Simulation summary

crystal & symmetry & case & method & remark & substitution energy [eV] \\
\hline
Bi1 Y1 Zr1 & I4/mmm, No. 139 & substitutional Sn on the Bi site (Sn(Bi)), sublattice concentration 1/10 & DFT-HSE06 & doubtful: it includes the strain energy of another functional's geometry & 0.07 \\
As1 Sb2 Se2 & C2/m, No. 12 & substitutional Sn on the Sb site (Sn(Sb)) (3-fold site), sublattice concentration 1/12 & r2SCAN+D3(BJ) & - & 0.31 \\
BaIr2Ga9 & P6/mmm & Ru substituting for Ir, 1 in 4 & SevenNet-0 (machine-learned potential) & - & 0.13 \\
C54 TiSi2 & Fddd & Ir substituting for Si, 1 in 24 & DFT-PBEsol & - & 1.15 \\
Hf2 S4 Se2 Ta1 & P3m1, No. 156 & substitutional Y on the Ta site (Y(Ta)), sublattice concentration 1/4 & DFT-PBEsol & doubtful: it includes the strain energy of another functional's geometry & -2.21 \\
ScHfN2 & P63/mmc & C substituting for N, 1 in 16 & DFT-HSE06 & - & 1.91 \\
C1 N4 Nb3 V2 & P3m1, No. 156 & substitutional Bi on the Nb site (Bi(Nb)) (site 1 of 3), sublattice concentration 1/12 & DFT-r2SCAN & - & 7.52 \\
In3 N6 Sc2 Y1 & P4/mmm, No. 123 & substitutional La on the Y site (La(Y)), sublattice concentration 1/4 & PET-OMat-S+D3(BJ) (machine-learned potential) & - & 2.07 \\
Co1 Cu1 Ni6 & P4/mmm, No. 123 & substitutional Pd on the Ni site (Pd(Ni)) (next to 4 Co and 8 Ni), sublattice concentration 1/24 & N12 & doubtful: it includes the strain energy of another functional's geometry & 0.30 \\
molybdenum mononitride & Pm-3m, No. 221 & substitutional C on the N site (C(N)), sublattice concentration 1/12 & DFT-r2SCAN & - & 2.32 \\
Cd2 S5 Se2 Zn5 & R3m, No. 160 & substitutional Sb on the S site (Sb(S)) (site 4 of 5), sublattice concentration 1/15 & r2SCAN+D3(BJ)-ATM & - & 3.35 \\
Nb1 V4 Zr1 & F-43m, No. 216 & substitutional Ta on the vanadium site (Ta(V)), sublattice concentration 1/16 & DFT-r2SCAN & - & 0.09 \\
Hf1 Nb2 Se6 & - & substitutional Sb on the Nb site (Sb(Nb)) in a sheet, sublattice concentration 1/6 & DFT-r2SCAN & - & 2.18 \\
C1 N3 Nb1 W3 & Cm, No. 8 & substitutional Mo on the W site (Mo(W)) (next to 1 C and 5 N), sublattice concentration 1/9 & r2SCAN+SOC & doubtful: it includes the strain energy of another functional's geometry & -0.48 \\
B11 TiAu & P4/nmm & As substituting for Ti, 1 in 16 & DFT-HSE06 & - & 0.93 \\
ordered Sc0.25In0.25Ga0.5N & C2/m, No. 12 & substitutional Cd on the Ga site (Cd(Ga)), sublattice concentration 1/8 & DFT-r2SCAN & - & 2.72 \\
Ga1 Mo1 Ta2 & P4/mmm, No. 123 & substitutional Sn on the Ga site (Sn(Ga)), sublattice concentration 1/8 & rev-vdW-DF2 & doubtful: it includes the strain energy of another functional's geometry & 1.37 \\
Ba2 Cd1 O6 Po1 & Fm-3m, No. 225 & substitutional I on the Po site (I(Po)), sublattice concentration 1/4 & DFT-r2SCAN & doubtful & 0.45 \\
Mg1 Pt2 Sn3 Sr2 & Cm, No. 8 & substitutional Bi on the Sn site (Bi(Sn)) (site 3 of 3), sublattice concentration 1/12 & r2SCAN+D3(BJ) & - & 0.49 \\
As2 Ga3 In3 Sb4 & P3m1, No. 156 & substitutional Cd on the In site (Cd(In)) (site 1 of 3), sublattice concentration 1/9 & MACE-MPA-0 (machine-learned potential) & - & 0.23 \\
rhombohedral barium bismuthate & - & substitutional Ga on the Bi site (Ga(Bi)) (site 1 of 2), sublattice concentration 1/6 & SG4 & doubtful: it includes the strain energy of another functional's geometry & -1.09 \\
ordered Hf0.5Ti0.5NiCuIn & P-4m2, No. 115 & substitutional Tl on the In site (Tl(In)) (site 1 of 2), sublattice concentration 1/8 & DFT-r2SCAN & - & 0.96 \\
Ag1 In1 & P6/mmm, No. 191 & substitutional Li on the Ag site (Li(Ag)), sublattice concentration 1/18 & SG4 & doubtful: it includes the strain energy of another functional's geometry & -0.50 \\
MoMnFeGa & F-43m & Sn substituting for Ga, 1 in 8 & r2SCAN+rVV10 & - & 1.25 \\